Task: estimate the HSE result for CsPbBr3 (cesium lead bromide) [R-3c] (biaxial ε∥ = -3%, (0001) plane) (remark: without LO-TO splitting).
Answer: top zone-centre optical mode 161 cm^-1

Q: What does r²SCAN give for ordered ZnGa0.5Al0.5 [C2/m] (P = 12 GPa) (remark: without LO-TO splitting)?
A: The top zone-centre optical mode is 322 cm^-1.

Task: estimate the r²SCAN result for CdPbO3 [R-3].
Answer: mass per unit volume 8.721 g/cc, mean nearest-neighbor separation 2.167 Å, unit cell dimension a 5.679 Å, c 15.04 Å and average distance from the Cd site to its 6 nearest neighbors 2.336 Å

Q: What does rev-vdW-DF2 give for ordered BiSBr0.5Cl0.5 [Pmm2]?
A: The frequency of the highest optical mode at Γ in the computed cell is 267.1 cm^-1.